First-principles data

formula  space group  system  theory  remark  result
TiNb₆Ga  Amm2  -  SCAN+rVV10  -  density of states within about 0.2 eV of the Fermi level 1.060 states/eV per atom
FeCoPdNi  P2/m  -  DFT (PBEsol)  -  density of states within about 0.2 eV of the Fermi level 0.918 states/eV per atom; mean Fermi velocity 3.203 10⁵ m/s; spin polarisation near the Fermi level -67.48 %; largest spin moment on one atom 2.800 μB
GdNiIn₂  Cmcm  -  SCAN+rVV10  -  density of states within about 0.2 eV of the Fermi level 0.422 states/eV per atom; spin polarisation near the Fermi level -20.73 %; largest spin moment on one atom 7.004 μB
ScTe₂  Immm  -  HSE06 hybrid DFT  -  density of states within about 0.2 eV of the Fermi level 0.229 states/eV per atom
La₂Au₆Tl  P3̄m1  -  optB88-vdW  -  density of states within about 0.2 eV of the Fermi level 0.465 states/eV per atom
Hf₂O₃  C2/m  -  HSE06 hybrid DFT  -  density of states within about 0.2 eV of the Fermi level 0.256 states/eV per atom
La₃In₂Ga  P3̄m1  (112̄0) in-plane biaxial strain of +1.6%, no out-of-plane cell relaxation  r2SCAN+rVV10  -  density of states within about 0.2 eV of the Fermi level 0.468 states/eV per atom; energy relative to the unstrained cell 6.043 meV/atom; mean in-plane stress, positive in tension 1.978 GPa
NiPd3Ge4  Pm  -  DFT-LDA  -  density of states within about 0.2 eV of the Fermi level 0.304 states/eV per atom
Ba₄PtNi  C2/m  -  BEEF-vdW  -  density of states within about 0.2 eV of the Fermi level 0.522 states/eV per atom
In₂ZnN  Cmcm  +1.5% strain applied along the [100] axis  r2SCAN meta-GGA  -  density of states within about 0.2 eV of the Fermi level 0.198 states/eV per atom; energy relative to the unstrained cell 1.312 meV/atom; uniaxial stress, positive in tension 1.824 GPa
B19 MoRh  Pmma  -2.4% strain applied along the [100] axis  WC  -  density of states within about 0.2 eV of the Fermi level 0.827 states/eV per atom; mean Fermi velocity 4.768 10⁵ m/s
TaSe₂  R3̄m  +2.4% strain applied along the [11̄00] axis  DFT-LDA  -  density of states within about 0.2 eV of the Fermi level 0.595 states/eV per atom; mean Fermi velocity 4.596 10⁵ m/s
ordered Ge₀.₁₂₅Si₀.₈₇₅  R3̄m  -  r2SCAN meta-GGA  -  density of states within about 0.2 eV of the Fermi level 0.415 states/eV per atom
WRuCoAl  Pmmm  -  HSEsol  -  density of states within about 0.2 eV of the Fermi level 0.209 states/eV per atom; spin polarisation near the Fermi level 45.59 %; largest spin moment on one atom 1.743 μB
Ca₂CuO₃  Immm  -  PBEsol+U  -  density of states within about 0.2 eV of the Fermi level 0.117 states/eV per atom
Ta₄Ni₃  P6/mmm  -  DFT (PBEsol)  -  density of states within about 0.2 eV of the Fermi level 0.892 states/eV per atom; shear modulus (Hill average) 125.5 GPa; Young's modulus (Hill average) 318.6 GPa; elastic constant C11 425.6 GPa; elastic constant C12 135.5 GPa; elastic constant C13 121.8 GPa
Pd2CuGa  P4/mmm  -  r2SCAN meta-GGA  -  density of states within about 0.2 eV of the Fermi level 0.184 states/eV per atom; mean Fermi velocity 6.417 10⁵ m/s
NpPt  Cmcm  -  optB88-vdW  -  density of states within about 0.2 eV of the Fermi level 3.324 states/eV per atom; mean Fermi velocity 1.175 10⁵ m/s; spin polarisation near the Fermi level 81.55 %; largest spin moment on one atom 3.655 μB
Ca5Au4Mg  P4/mmm  +2.4% uniaxial strain along [001]  DFT (PBEsol)  -  density of states within about 0.2 eV of the Fermi level 0.688 states/eV per atom; energy relative to the unstrained cell 1.386 meV/atom; uniaxial stress, positive in tension 0.705 GPa
V₂Ta₅  I4/mmm  -  r2SCAN meta-GGA  -  density of states within about 0.2 eV of the Fermi level 1.364 states/eV per atom
YScIn₆  P4/mmm  -  HSE12s  -  density of states within about 0.2 eV of the Fermi level 0.395 states/eV per atom
Ni₂CuAl₆  Immm  -  HSE06 hybrid DFT  -  density of states within about 0.2 eV of the Fermi level 0.313 states/eV per atom
Pt₄S  P4̄2₁c  at 10 gigapascals  LDA+SOC  -  density of states within about 0.2 eV of the Fermi level 0.485 states/eV per atom
VCoGe2  P4/nmm  +0.5% biaxial strain in the (001) plane  HSE06 hybrid DFT  -  density of states within about 0.2 eV of the Fermi level 0.401 states/eV per atom; energy relative to the unstrained cell 0.683 meV/atom; mean in-plane stress, positive in tension 1.572 GPa
Au₆Si  R3̄  -  r2SCAN meta-GGA  -  density of states within about 0.2 eV of the Fermi level 0.267 states/eV per atom
NbCoCu4  F-43m  -  r2SCAN+rVV10  doubtful: a missing or small moment may come from starting with too little spin, or none  density of states within about 0.2 eV of the Fermi level 0.378 states/eV per atom
Ca₂Co₃Ag  R3̄m  -  HSEsol  -  density of states within about 0.2 eV of the Fermi level 0.221 states/eV per atom; spin polarisation near the Fermi level 29.93 %; largest spin moment on one atom 1.909 μB
Co2NiAl  Fm-3m  -1.6% uniaxial strain along [111]  DFT (PBEsol)  -  density of states within about 0.2 eV of the Fermi level 0.994 states/eV per atom; mean Fermi velocity 2.094 10⁵ m/s; spin polarisation near the Fermi level -54.01 %; largest spin moment on one atom 0.956 μB; magnetocrystalline anisotropy (positive for an easy axis) -0.005 meV/atom; magnetocrystalline anisotropy per volume (positive for an easy axis) -0.077 MJ/m³
ordered La₂Co₂Al₀.₅Ga₀.₅  C2  at the lattice parameters of La₄Ru₄AlGa  r2SCAN meta-GGA  -  density of states within about 0.2 eV of the Fermi level 0.800 states/eV per atom
Ru₆PtNi₂  P3̄m1  at 6 gigapascals  DFT (PBEsol)  -  density of states within about 0.2 eV of the Fermi level 1.238 states/eV per atom
NbZn₂Ge  P4/mmm  -  WC  -  density of states within about 0.2 eV of the Fermi level 0.564 states/eV per atom; mean Fermi velocity 5.375 10⁵ m/s
LiCo2Si  Fm-3m  -  r2SCAN meta-GGA  -  density of states within about 0.2 eV of the Fermi level 0.388 states/eV per atom; mean Fermi velocity 5.390 10⁵ m/s